Calculated properties

Crystal	Symmetry	Case	Theory	Result
SrZn5	P6/mmm	-	DFT-HSE06	density of electronic states g(E) within roughly 0.4 eV on either side of the Fermi level 0.336 states/eV per atom
N2Nb3O	P4/mmm, no. 123	-	SOGGA	density of electronic states g(E) within roughly 0.4 eV on either side of the Fermi level 0.485 states/eV per atom
vanadium tungsten silicide VW4Si10	Fmmm, no. 69	-	rev-vdW-DF2	density of electronic states g(E) within roughly 0.4 eV on either side of the Fermi level 0.230 states/eV per atom
intermetallic NbWIr3Co3	Amm2, no. 38	zinc substituting for cobalt (Zn_Co) (site 2 of 2), 1/12 substitution	r2SCAN+rVV10	density of electronic states g(E) within roughly 0.4 eV on either side of the Fermi level 0.511 states/eV per atom; DOS spin polarization near EF -9.54 %; total spin moment per cell 10.31 μB; highest spin magnetic moment among all atomic sites 1.373 μB
ScPt3Al2	P63/mmc	neutral Sc-on-Al antisite, 48-atom cell	DFT-HSE06	density of electronic states g(E) within roughly 0.4 eV on either side of the Fermi level 0.197 states/eV per atom
intermetallic AlTa2W5	Pm, no. 6	-	LAK	density of electronic states g(E) within roughly 0.4 eV on either side of the Fermi level 0.517 states/eV per atom
intermetallic SrAg4	I4/mmm, no. 139	neutral silver vacancy (V_Ag) (5-fold site), 25-atom supercell	r2SCAN+SOC	density of electronic states g(E) within roughly 0.4 eV on either side of the Fermi level 0.334 states/eV per atom
tungsten aluminum oxide WAlO4	Cmmm, no. 65	-	HISS+SOC	density of electronic states g(E) within roughly 0.4 eV on either side of the Fermi level 0.050 states/eV per atom
HfN	P63/mmc	C substituting for N, 1 in 16	rev-vdW-DF2	density of electronic states g(E) within roughly 0.4 eV on either side of the Fermi level 0.177 states/eV per atom
As3Cu4GeSr2	P-4m2, no. 115	-	MS-B86bl	density of electronic states g(E) within roughly 0.4 eV on either side of the Fermi level 0.309 states/eV per atom
ordered W1.5Mo1.5Al	Pmm2, no. 25	indium substituting for aluminum (In_Al) (site 1 of 2), 1/8 substitution	DFT-HSE06	density of electronic states g(E) within roughly 0.4 eV on either side of the Fermi level 0.345 states/eV per atom
4Hb-tantalum(IV) selenide	-	hafnium substituting for tantalum (Hf_Ta) (site 2 of 2), 1/12 substitution	rev-vdW-DF2	density of electronic states g(E) within roughly 0.4 eV on either side of the Fermi level 0.576 states/eV per atom
intermetallic TaPd	P4/nmm, no. 129	zirconium substituting for tantalum (Zr_Ta), 1/16 substitution	r2SCAN+SOC	density of electronic states g(E) within roughly 0.4 eV on either side of the Fermi level 0.517 states/eV per atom
lanthanum platinum aluminum silicide La2PtAl6Si4	R-3m, no. 166	tin substituting for silicon (Sn_Si) (site 1 of 2), 1/16 substitution	DFT-PBEsol	density of electronic states g(E) within roughly 0.4 eV on either side of the Fermi level 0.300 states/eV per atom
SrCa7	Fm-3m	La substituting for Sr, 1 in 4	r2SCAN+SOC	density of electronic states g(E) within roughly 0.4 eV on either side of the Fermi level 1.155 states/eV per atom
ordered Ba0.8Sr0.2Au	P4/mmm, no. 123	cadmium substituting for gold (Cd_Au) (site 1 of 3), 20% Cd-doped	r2SCAN+SOC	density of electronic states g(E) within roughly 0.4 eV on either side of the Fermi level 0.718 states/eV per atom